First-principles data

We ran PET-OMat-S (machine-learned potential) on Hf7AlC2N2 (Pmm2) (at 4 GPa) and found that its cell volume per atom is 15.1 Å³/atom. When CaLa2O4 (No. 227) is calculated with HSE06, the bulk modulus B is 97 GPa. We ran r2SCAN on FeCoPtAu5 (No. 25) (remark: doubtful: it includes the strain energy of another functional's geometry) and found that its formation energy from the elements is 0.10 eV/atom. When SrSi4O9 (C2) is calculated with PBEsol, the bulk modulus B is 149 GPa. When BeCd4Te5 (No. 82) is calculated with LDA, the conduction-band effective mass is 0.08 m₀. When Zn2MnPN4 (No. 38) is calculated with PBEsol, the lattice parameter a is 6.291 Å, the lattice constant b is 6.298 Å, the c is 8.502 Å, the ρ_calc is 5.377 g/cm3 and the average nearest-neighbor distance ⟨dNN⟩ is 1.782 Å. We ran HISS on V11Co (No. 71) (-1.2% uniaxial strain along [001]) and found that its theoretical VBM–CBM gap is 0.00 eV. When CsAs4N3O6 (P6/mmm) is calculated with HSE06, the lattice parameter a is 5.257 Å, the c is 10.58 Å, the ρ_calc is 3.740 g/cm3, the average nearest-neighbor distance ⟨dNN⟩ is 1.775 Å, the shortest Cs nearest-neighbour distance is 3.338 Å and the longest Cs–neighbour distance in the first coordination sphere is 3.338 Å. When Cs2InSb (No. 11) (-0.5% uniaxial strain along [010]) is calculated with AM05, the cell volume per atom is 48.1 Å³/atom. When SnPtO4 (No. 65) is calculated with SevenNet-l3i5 (machine-learned potential), the formation energy from the elements is -1.02 eV/atom. When CdMnAu2 (No. 225) is calculated with WC, the cell volume per atom is 17.1 Å³/atom. When GeAs2O7 (No. 176) (on the lattice of SiAs2O7) is calculated with PBEsol (remark: doubtful), the hole conductivity effective mass (directional harmonic mean) is 3.045 m₀. We ran PET-OMat-S (machine-learned potential) on Hf2NiSi2 (No. 12) (-2.4% biaxial strain in the (001) plane) and found that its cell volume per atom is 15.2 Å³/atom. When ordered AgAlS0.5Te1.5 (No. 1) (P1 order with 42% unlike pairs) is calculated with r2SCAN, the conduction-band effective mass is 0.18 m₀. We ran SCAN on Sc3VO6 (No. 146) and found that its theoretical VBM–CBM gap is 0.00 eV. When KMgBiBr6 (No. 149) (at 3 GPa) is calculated with HSE06, the cell volume per atom is 31.0 Å³/atom.